{"formula": "the reaction Ni(dmap)2(g) + 1/2 Si2Cl6(g) → NiSi(s) + CH3N(CH3)CH2C(CH3)O(g) + CH3NCH2(g) + 3/2 C2H2(g) + 3 HCl(g) + H2O(g)", "case": "dmap: 1-dimethylamino-2-propoxide", "xc": "CCSD(T) with measured sublimation enthalpies and rev-vdW-DF2's formation energy of the solid", "ΔH_298K for the reaction [eV]": 6.20}